r2SCAN meta-GGA gives Heusler Ni2SnU a plasma frequency of 2.56 eV, a rms Fermi velocity of 1.76 ×10⁵ m/s and a resistivity times mean free path of 17.1 ×10⁻¹⁶ Ω m².

r2SCAN meta-GGA gives Ti2MnRh (P4/mmm) a plasma frequency of 2.74 eV, a rms Fermi velocity of 4.65 ×10⁵ m/s, a resistivity times mean free path of 32.3 ×10⁻¹⁶ Ω m², a lowest plasma frequency of 2.41 eV, a highest plasma frequency of 2.89 eV and a resistivity times mean free path along best axis of 29.5 ×10⁻¹⁶ Ω m².

r2SCAN meta-GGA predicts that HfMn6Si6 (P6/mmm) has a plasma frequency of 1.74 eV, a rms Fermi velocity of 2.68 ×10⁵ m/s, a resistivity times mean free path of 46.2 ×10⁻¹⁶ Ω m², a lowest plasma frequency of 1.61 eV, a highest plasma frequency of 1.96 eV and a resistivity times mean free path along best axis of 40.3 ×10⁻¹⁶ Ω m².

r2SCAN meta-GGA predicts that GaMnRu2 (P4/mmm) has a plasma frequency of 4.31 eV, a rms Fermi velocity of 4.32 ×10⁵ m/s, a resistivity times mean free path of 14.3 ×10⁻¹⁶ Ω m², a lowest plasma frequency of 1.60 eV, a highest plasma frequency of 5.16 eV and a resistivity times mean free path along best axis of 9.94 ×10⁻¹⁶ Ω m².